Simulation summary

compound	case	functional	remark	d(Sr–F) of the new bond in the product [Å]
hydroxylated tetragonal SrTiO3(001), SrO-ended, with 3.3 OH that bridge two Sr and 3.3 lattice OH per nm²	etch step *Sr + *OH + HF(g) → *Sr-F + H2O(g) (HF turning OH into H2O, with its F going to Sr), simulation cell with a 1.21 nm² cross-section parallel to the surface	r2SCAN+rVV10	the surface is metastable, as it has a lower form	2.32